## CH2NH2(a) → CHNH2(a) + H(a) on the Ir(111) facet
RPBE//rev-vdW-DF2 results
reaction barrier measured from the adsorbed reactant: 0.61 eV